First-principles data

Hf$_2$Zr$_3$S$_7$Se$_3$, Sn on the Hf site (SnHf) (next to 2 S and 4 Se) in a sheet, 1 in 4 by HSE06 → computed largest gap near E$_F$ 1.296 eV, computed HOMO-LUMO energy gap ΔE$_{HL}$ 1.296 eV
ZrIrCuAl (F-43m) by PBEsol → mean density of states in a window of roughly ±0.2 eV centred on E$_F$ 0.710 states/eV per atom, avg. Fermi velocity v$_F$ 3.427 10⁵ m/s, G$_{VRH}$ 36.13 GPa, Hill Young's modulus E$_H$ 101.6 GPa, second-order elastic constant C$_{11}$ 212.2 GPa, second-order elastic constant C$_{12}$ 164.9 GPa
β-CsBiS$_2$, neutral missing S atom (VS) (6-fold site), 32-atom cell, from the pure elements by r2SCAN+D4 → defect formation enthalpy ΔH$_f$ 1.9 eV
SrAu2AgZn2 (P-3m1) by LDA (remark: doubtful: it includes the strain energy of another functional's geometry) → formation energy -0.4 eV per atom
W$_2$Mo$_2$GeSi$_7$ (P4mm, #99), neutral W antisite on the Mo site (WMo) (next to 1 Ge and 9 Si), 48-atom cell, from the pure elements by HSE06 (remark: doubtful: it includes the strain energy of another functional's geometry) → defect formation enthalpy ΔH$_f$ 0.6 eV
manganese metal (I$\bar{4}$3m, #217), Ag substitutional (AgMn) (site 4 of 4), 1 in 29 by r2SCAN (remark: doubtful: the cells may be in different spin or electronic states, so their differences needn't come from the stated change) → mean density of states in a window of roughly ±0.4 eV centred on E$_F$ 0.744 states/eV per atom, total spin moment per cell 30.02 Bohr magnetons
Y3CoAl3Sn2 (P31m), neutral Al vacancy, 27-atom cell, from the pure elements by r2SCAN (remark: doubtful: it includes the strain energy of another functional's geometry) → defect formation enthalpy ΔH$_f$ 1.9 eV
Ca2Nb2O7 (Fd-3m), Sc substituting for Nb, 1 in 8 by PBEsol → total spin moment per cell 1.913 Bohr magnetons, maximum local spin moment 0.361 Bohr magnetons
GaAl4N2P3 (Cm) by PBEsol → lattice constant a 6.164 Å, lattice parameter b 3.572 Å, c-axis length 14.94 Å, density ρ 3.044 g/cm3, mean nearest-neighbour (NN) spacing 2.091 Å, average distance from Ga to its 3 nearest neighbors 2.133 Å
Y$_4$CoCu$_3$ (Pmm2, #25), Ni on the Co site (NiCo), 1 in 4 by r2SCAN+rVV10 (remark: doubtful: it includes the strain energy of another functional's geometry) → substitution energy E$_{sub}$ -0.9 eV
SnPt$_2$S$_2$Se$_4$ (P3m1, #156), neutral S antisite on the Pt site (SPt) (next to 6 Se), 36-atom cell, from the pure elements by rVV10 → defect formation enthalpy ΔH$_f$ 1.8 eV
GeSiN2O (Pc) by LDA → computed largest gap near E$_F$ 3.168 eV, computed HOMO-LUMO energy gap ΔE$_{HL}$ 3.168 eV
Mg$_2$AgInS$_4$ (Cm, #8), neutral native Ag interstitial (Ag$_{\mathrm{i}}$), 32-atom cell by r2SCAN → maximum change in position of a host atom 1.782 Å
6H-Ba$_3$SrTa$_2$O$_9$ by HSE06 → computed largest gap near E$_F$ 5.674 eV, computed HOMO-LUMO energy gap ΔE$_{HL}$ 5.674 eV
Zr3Ta2C5 (C2/m), W substituting for Ta, 1 in 6 by vdW-DF-cx → mean density of states in a window of roughly ±0.4 eV centred on E$_F$ 0.283 states/eV per atom
Mg$_6$Pd$_2$AlGa (Pmm2, #25) by optB88-vdW (remark: doubtful: it includes the strain energy of another functional's geometry) → formation energy -0.4 eV per atom
nordenskiöldine (CaB$_2$SnO$_6$), neutral missing B atom (VB), 40-atom cell, from the pure elements by MS0 (remark: doubtful: it includes the strain energy of another functional's geometry) → defect formation enthalpy ΔH$_f$ 10.0 eV
Cs$_2$SrMnBr$_6$ (P$\bar{3}$m1, #164) by PET-OMat-S (machine-learned potential) (remark: without LO-TO splitting) → ω$_{max}$(Γ) 185 cm-1
Cs$_2$SnBr$_4$I$_2$ (100) (I4/mmm, #139), 11.9 Å film by AM05 → electron affinity χ 4.9 eV
Cu2HfSSe2 (C2/m), (001) surface, 13.3 Å film by PET-MAD-S 1.6+D3(BJ) (machine-learned potential) → surface energy 0.6 J/m2
YScAu$_2$Ge$_2$ (P3m1, #156) by rMS-RPBEl → computed band gap E$_g$ 0.0 eV
Y$_6$Ga$_6$Se$_2$S (C2/m, #12) by BEEF-vdW → computed band gap E$_g$ 0.0 eV
Mg4TiPt5 (P4/mmm), (110) surface, 4.1 Å film by r2SCAN → mean density of states in a window of roughly ±0.2 eV centred on E$_F$ 0.497 states/eV per atom
Sn$_2$GeSi (P6$_3$mc, #186), neutral missing Sn atom (VSn) (next to 1 Ge and 3 Sn), 32-atom cell by r2SCAN → average nearest-neighbor outward relaxation at the defect site -0.515 Å, maximum change in position of a host atom 0.578 Å